Sb-for-Si substitution at the CSL interface of B20 CoSi(001) and TiN(111) (N-terminated), solute coverage 1 atom per 1.15 nm², 6:15 coincidence cell, 0° rotation, TiN strained 1.5% and -2.4% by r2SCAN (remark: not checked against measurements; an idealized interface, with no sites tried inside the TiN; r2SCAN probably overstates its magnetism; may not be fully relaxed; the host has moments that may be an artifact; the interface was relaxed in a higher electronic state) → segregation energy at the TiN fracture surface relative to substitutional solute in bulk CoSi (negative if favourable) -2.04 eV
interfacial Cl replacing Co in the CSL-matched interface of bcc Ta(110) with B20 CoSi(001), Γ = 1/1.15 atoms/nm², 6:15 interface supercell, twisted by 1°, Ta lattice strained 2.7% and -3.2% by r2SCAN (remark: not checked against measurements; an idealized interface, with no sites tried inside the Ta; r2SCAN probably overstates its magnetism; the host has moments that may be an artifact; the interface was relaxed in a higher electronic state; the conductor would break within itself first) → bulk-to-free-surface segregation energy of a substitutional solute, bulk CoSi to CoSi fracture surface (negative ⇒ segregation favoured) -7.76 eV